Calculated properties

β-Al₀.₅Ga₁.₅O₃–β-Al₁.₅In₀.₂₅Ga₀.₂₅O₃ heterointerface, coherently strained to (−201)-oriented β-Al₁.₅Ga₀.₅O₃ by a dielectric-dependent hybrid + spin-orbit coupling (remark: this method failed a lab check: barrier for holes) -> band offset VBM(β-Al₀.₅Ga₁.₅O₃) − VBM(β-Al₁.₅In₀.₂₅Ga₀.₂₅O₃) 0.0541 eV
ZnF₂(110) with a TmMg(110) overlayer by r²SCAN+rVV10 -> shortest nearest-neighbour distance across the interface 1.94 angstrom, interface dipole -0.737 eV